Calculated properties

compound & symmetry & functional & remark & energy of mixing from In2STe2 and In2OTe2 in the I41md structure [meV/atom] \\
\hline
In4SOTe4 & Imm2 & r2SCAN+D3(BJ) & doubtful: the cell and its end members may not have kept one structure & 1.204 \\